{"formula": "ZrSi5N8", "sg": "I-4", "xc": "PET-MAD-S 1.6 (machine-learned potential)", "remark": "without LO-TO splitting", "ω_max(Γ) [cm-1]": 990}